Computed values

## Si vacancy near the interface of SiO2 on 4H-SiC(11-20), in 4H-SiC, 5.3 Å from interface 2, site coordinated by 4 C
r²SCAN results
remark: one site in one model; the same calculation in HSE06 missed its lab check
transition level above valence band of 4H-SiC (-1/-2): 1.99 eV
transition level above valence band of 4H-SiC (-2/-3): 2.48 eV

## Si3≡C• dangling bond near the Al2O3/4H-SiC(0001) interface, 4H-SiC(000-1) C-face/Al2O3, interface no. 2, 1.0 Å on the semiconductor side
HISS results
remark: one site in one model; one charge is only metastable; the same calculation in HSE06 failed its lab check
transition level above valence band of 4H-SiC (+1/0): -0.15 eV